First-principles data

DFT-r2SCAN run on cubic Rh [Fm-3m], tensile loading in the [100] direction, uniaxial stress state (remark: run without spin, though a magnetic state lies lower at the highest stress) finished: transverse strain (along [010], at 1% tensile strain) = -0.3 %, transverse strain (along [010], at 2.5% tensile strain) = -0.7 %, transverse strain (along [010], at 5% tensile strain) = -1.3 %, transverse strain (along [010], at 7.5% tensile strain) = -1.9 %, transverse strain (along [010], at 10% tensile strain) = -2.5 %
DFT-r2SCAN run on AlN [P63mc], ordered alloy with In substituting for 1 of 8 Al atoms, wurtzite-type, uncharged Al7InN8 cell in space group P3m1, [0001] tensile loading with all other stresses relaxed to zero finished: transverse strain (perpendicular to the load and to [2-1-10], at 14% tensile strain) = -1.5 %, transverse strain (perpendicular to the load and to [2-1-10], at 15% tensile strain) = -1.5 %